AgO6Sr2W (space group C2/m) by r²SCAN => magnitude of m_s(Ag) with SOC 0.41 μ_B
Ca2CdOsO6 (space group R3) by r²SCAN => magnitude of m_s(Os) with SOC 0.86 μ_B, total m_s (with SOC) 1.91 μB per formula unit